| Formula | System | Method | Minimum nonbonded C(ads)···S(surf) distance [Å] |
|---|---|---|---|
| hexafluorobutadiene adsorbed on a free monolayer of WS2 | coverage 0.72 per nm², intact | r2SCAN+rVV10 | 3.45 |